Computed values

bare InAs film surface, (110) orientation, reaction NH3 → NH2* + H* (dissociative adsorption), lateral cell area of 1.57 nm² by transition-state theory on HSE06-D3(BJ)//r2SCAN+rVV10 (remark: r2SCAN+rVV10 missed its lab check on barriers) => log10 of the gas-surface reaction rate in s⁻¹ per free site at a reactant gas pressure of 1 Torr and 300 °C -5.6, log10 of the gas-surface reaction rate in s⁻¹ per free site at a reactant gas pressure of 1 Torr and 400 °C -4.3, log k (base 10, s⁻¹) referenced to the adsorbed state, T = 100 °C -14.1, log k (base 10, s⁻¹) referenced to the adsorbed state, T = 200 °C -8.4, log k (base 10, s⁻¹) referenced to the adsorbed state, T = 300 °C -4.6, log k (base 10, s⁻¹) referenced to the adsorbed state, T = 400 °C -1.9
hydroxylated monoclinic ZrO$_2$($\bar{1}$11) with 4.5 bridging OH/nm², reaction O-Zr(C5H5)(NMe2)2* + O3 → O-Zr(C5H5)(NMe2)(NMeCH2-OOOH)* (oxidant's insertion; following O-H* + ZrCp(NMe2)3 → O-Zr(C5H5)(NMe2)2* + HNMe2; the grafted Zr is bonded to two O of the surface), lateral cell area of 1.33 nm² by transition-state theory on rev-vdW-DF2//r2SCAN+rVV10 (remark: not checked against measurements; a barrierless path may exist; a lower path may exist; a spin crossing wasn't calculated; one determinant describes ozone poorly; other bonds change too) => log10 of the gas-surface reaction rate in s⁻¹ per free site at a reactant gas pressure of 1 Torr and 200 °C 4.5, log10 of the gas-surface reaction rate in s⁻¹ per free site at a reactant gas pressure of 1 Torr and 300 °C 4.0, log10 of the gas-surface reaction rate in s⁻¹ per free site at a reactant gas pressure of 1 Torr and 400 °C 3.6
H-Si(111) surface with each top Si atom singly terminated, etch step (*Si)3Si(OCH3) + H2O(g) → (*Si)2Si(OCH3)(OH) + *SiH (H2O breaking the Si-Si back bond), 1.15 nm² slab model by transition-state theory on r2SCAN+rVV10 (remark: this method missed its lab check on barriers) => log₁₀[r(1 Torr, 25 °C)/s⁻¹] for reaction from the gas phase (r per free site) -23.3, log₁₀[r(1 Torr, 250 °C)/s⁻¹] for reaction from the gas phase (r per free site) -12.3, log₁₀[r(1 Torr, 600 °C)/s⁻¹] for reaction from the gas phase (r per free site) -6.2, decadic logarithm of the barrier-crossing rate constant in s⁻¹ from the adsorbed state at 25 °C -18.3, decadic logarithm of the barrier-crossing rate constant in s⁻¹ from the adsorbed state at 250 °C -5.7
H-Ge(110) surface with each top Ge atom singly terminated, etch step (*Ge)(*GeH)2Ge• + CH3F(g) → (*Ge)(*GeH)2GeF + CH3(g) (the dangling bond taking F from CH3F), 1.36 nm² slab model by transition-state theory on r2SCAN+rVV10 (remark: this method missed its lab check on barriers; semilocal DFT tends to lower or remove radicals' barriers) => log₁₀[r(1 Torr, 25 °C)/s⁻¹] for reaction from the gas phase (r per free site) -9.4, log₁₀[r(1 Torr, 250 °C)/s⁻¹] for reaction from the gas phase (r per free site) -3.7, log₁₀[r(1 Torr, 600 °C)/s⁻¹] for reaction from the gas phase (r per free site) -0.4, decadic logarithm of the barrier-crossing rate constant in s⁻¹ from the adsorbed state at 25 °C -2.9, decadic logarithm of the barrier-crossing rate constant in s⁻¹ from the adsorbed state at 250 °C 3.6
AlN(0001) with co-adsorbed H on surrounding sites, reaction GeH4(g) + NH2* → NH(GeH3)* + H2(g) (exchange with a surface group; the two bonds swap partners) at a surface Al atom, θ(H) = 3/4, H adsorbed on a neighbouring Al atom, in-plane cell area 1.00 nm² by transition-state theory on rev-vdW-DF2//r2SCAN+rVV10 (remark: not checked against measurements; a higher saddle may lie on the way; a lower path may exist; the surface rearranged as it relaxed) => log10 of the gas-surface reaction rate in s⁻¹ per free site at a reactant gas pressure of 1 Torr and 1100 °C -5.7, log10 of the gas-surface reaction rate in s⁻¹ per free site at a reactant gas pressure of 1 Torr and 1350 °C -4.2, log10 of the gas-surface reaction rate in s⁻¹ per free site at a reactant gas pressure of 1 Torr and 1600 °C -3.1, log k (base 10, s⁻¹) referenced to the adsorbed state, T = 1100 °C 0.5, log k (base 10, s⁻¹) referenced to the adsorbed state, T = 1350 °C 2.3, log k (base 10, s⁻¹) referenced to the adsorbed state, T = 1600 °C 3.6
clean (110) surface of GaSb, reaction Bi(CH3)3(g) → Bi(CH3)2* + CH3* (dissociative adsorption; Bi(CH3)2 goes to the Sb atom and CH3 to the Ga atom) at two bonded surface atoms (bare Ga and bare Sb), lateral cell area of 1.58 nm² by transition-state theory on RPBE//r2SCAN+rVV10 (remark: r2SCAN+rVV10 missed its lab check on barriers; a higher saddle may lie on the way) => log10 of the gas-surface reaction rate in s⁻¹ per free site at a reactant gas pressure of 1 Torr and 400 °C -9.2, log10 of the gas-surface reaction rate in s⁻¹ per free site at a reactant gas pressure of 1 Torr and 550 °C -7.2, log10 of the gas-surface reaction rate in s⁻¹ per free site at a reactant gas pressure of 1 Torr and 700 °C -5.8
chlorine-terminated m-HfO$_2$($\bar{1}$11) with a Cl surface density of 9.2 nm⁻², ligand transfer Cl* + Ga(CH3)3 → CH3* + GaCl(CH3)2, which hands CH3 to a top Hf atom (originally bonded to 4 O and 3 Cl), A = 1.31 nm² per surface cell by transition-state theory on HSE06-D3(BJ)//r2SCAN+rVV10 (remark: r2SCAN+rVV10 missed its lab check on barriers; a lower path may exist; includes the strain of a crowded layer; the saddle may be that of another motion) => log10 of the rate of passing over the activation barrier in s⁻¹ per available site, gas reactant at 1 Torr, 150 °C -13.3, log10 of the rate of passing over the activation barrier in s⁻¹ per available site, gas reactant at 1 Torr, 250 °C -11.1, log10 of the rate of passing over the activation barrier in s⁻¹ per available site, gas reactant at 1 Torr, 350 °C -9.5, common logarithm of the elementary-step rate constant in s⁻¹ at 150 °C, referenced to the adsorbed state -7.8, common logarithm of the elementary-step rate constant in s⁻¹ at 250 °C, referenced to the adsorbed state -4.4, common logarithm of the elementary-step rate constant in s⁻¹ at 350 °C, referenced to the adsorbed state -2.0
uncovered Au(111) surface, reaction WCl5 → WCl4* + Cl* (dissociative adsorption), lateral cell area of 1.16 nm² by transition-state theory on RPBE//r2SCAN+rVV10 (remark: r2SCAN+rVV10 missed its lab check on barriers) => log10 of the gas-surface reaction rate in s⁻¹ per free site at a reactant gas pressure of 1 Torr and 100 °C -23.8, log10 of the gas-surface reaction rate in s⁻¹ per free site at a reactant gas pressure of 1 Torr and 200 °C -18.8, log10 of the gas-surface reaction rate in s⁻¹ per free site at a reactant gas pressure of 1 Torr and 300 °C -15.5, log10 of the gas-surface reaction rate in s⁻¹ per free site at a reactant gas pressure of 1 Torr and 400 °C -13.2
InN(000$\bar{1}$)-(2×2)-In_ad, clean surface, reaction H2(g) → H* + H* (dissociative adsorption; H goes to the N rest atom and H to the In adatom) at an adatom and the nearest rest atom (bare In and bare N), lateral cell area of 1.30 nm² by transition-state theory on r2SCAN+rVV10 (remark: this method missed its lab check on barriers) => log10 of the gas-surface reaction rate in s⁻¹ per free site at a reactant gas pressure of 1 Torr and 400 °C 2.6, log10 of the gas-surface reaction rate in s⁻¹ per free site at a reactant gas pressure of 1 Torr and 550 °C 2.8, log10 of the gas-surface reaction rate in s⁻¹ per free site at a reactant gas pressure of 1 Torr and 700 °C 3.0
α-AlF$_3$(01$\bar{1}$2) with one extra AlF$_3$ formula unit, ligand transfer F* + CCl4 → Cl* + CFCl3, which hands Cl to the added Al atom (originally bonded to 5 F), A = 1.92 nm² per surface cell by transition-state theory on rev-vdW-DF2//r2SCAN+rVV10 (remark: r2SCAN+rVV10 missed its lab check on barriers; a higher saddle may lie on the way; the barrier may be largely the molecule's release from another site; the products lie above the transition state) => log10 of the rate of passing over the activation barrier in s⁻¹ per available site, gas reactant at 1 Torr, 150 °C -5.6, log10 of the rate of passing over the activation barrier in s⁻¹ per available site, gas reactant at 1 Torr, 250 °C -4.1, log10 of the rate of passing over the activation barrier in s⁻¹ per available site, gas reactant at 1 Torr, 350 °C -3.0, common logarithm of the elementary-step rate constant in s⁻¹ at 150 °C, referenced to the adsorbed state 0.1, common logarithm of the elementary-step rate constant in s⁻¹ at 250 °C, referenced to the adsorbed state 2.6, common logarithm of the elementary-step rate constant in s⁻¹ at 350 °C, referenced to the adsorbed state 4.3
otherwise uncovered (110) surface of GaAs, reaction AsH3(g) + Cl* → AsH2* + HCl(g) (exchange with a surface group; the molecule's H atom bonds to the surface group's Cl atom, and the rest of the molecule stays on the surface) at a surface Ga atom, neighbouring As atom carrying H, lateral cell area 1.35 nm² by transition-state theory on ωB97M-V//r2SCAN+rVV10 (remark: not checked against measurements; the barrier may be largely the molecule's release from another site; the products lie above the transition state) => log10 of the gas-surface reaction rate in s⁻¹ per free site at a reactant gas pressure of 1 Torr and 400 °C -3.4, log10 of the gas-surface reaction rate in s⁻¹ per free site at a reactant gas pressure of 1 Torr and 550 °C -2.4, log10 of the gas-surface reaction rate in s⁻¹ per free site at a reactant gas pressure of 1 Torr and 700 °C -1.6, log k (base 10, s⁻¹) referenced to the adsorbed state, T = 400 °C 0.8, log k (base 10, s⁻¹) referenced to the adsorbed state, T = 550 °C 2.9, log k (base 10, s⁻¹) referenced to the adsorbed state, T = 700 °C 4.4
α-cristobalite SiO2(101) with 4.9 single silanols per nm², reaction O-SiH3* + Me2NNH2 → O-SiH2(NHNMe2)* + H2 (co-reactant's ligand exchange; following O-H* + SiH3(NiPr2) → O-SiH3* + HNiPr2; the grafted Si is bonded to one O of the surface), 1.63 nm² cell by transition-state theory on HSE06-D3(BJ)//r2SCAN+rVV10 with a CCSD(T) cluster correction (remark: r2SCAN+rVV10 missed its lab check on barriers) => log10 of the pseudo-first-order rate constant (s⁻¹) for reaction of a free site with the gas at 1 Torr and 100 °C -11.0, log10 of the pseudo-first-order rate constant (s⁻¹) for reaction of a free site with the gas at 1 Torr and 200 °C -8.9, log10 of the pseudo-first-order rate constant (s⁻¹) for reaction of a free site with the gas at 1 Torr and 300 °C -7.5, log10 of the pseudo-first-order rate constant (s⁻¹) for reaction of a free site with the gas at 1 Torr and 400 °C -6.5, decadic logarithm of the unimolecular rate constant (s⁻¹) for reaction of the adsorbed complex at 100 °C -10.4, decadic logarithm of the unimolecular rate constant (s⁻¹) for reaction of the adsorbed complex at 200 °C -5.8